First-principles data

Crystal & Symmetry & Case & Theory & Remark & Formation energy per atom [eV per atom] \\
\hline
CrPd8 & I4/mmm & spins ferromagnetic & r2SCAN & doubtful: it includes the strain energy of another functional's geometry & -0.1 \\
RuCo5 & Cmmm & - & HSE06 & doubtful: it relaxed to a cell whose proportions differ from the given one's by over 8% & -0.1 \\
BaGa2Te4 & Cccm & - & AM05 & - & -0.8 \\
Au$_{4}$InSbSn$_{2}$ & I4/mmm & - & rVV10 & - & -0.1 \\
Bi$_{3}$BrO$_{4}$ & P4/mmm & - & HSE06 & - & -1.2 \\
S$_{7}$SnTeW$_{3}$ & P3m1 & - & r2SCAN & doubtful: it includes the strain energy of another functional's geometry & -0.5 \\
AgAuNiPd$_{3}$ & P$\bar{6}$m2 & - & AM05 & doubtful: it includes the strain energy of another functional's geometry & 0.2 \\
LiGe2P3 & Cc & - & r2SCAN & - & -0.2 \\
CuSbSn & R$\bar{3}$m & - & vdW-DF2 & doubtful: it includes the strain energy of another functional's geometry & 0.4 \\
ordered Mg$_{0.2}$Hg$_{0.8}$S & P6$_{3}$mc & - & PBEsol & doubtful: two programs disagree under PBEsol & -0.4 \\
NiCuZn2Se4 & I-42m & - & r2SCAN & - & -0.5 \\
Ba$_{3}$FeNb$_{2}$O$_{9}$ & P$\bar{3}$m1 & - & HSE06 & doubtful: it includes the strain energy of another functional's geometry & -2.8 \\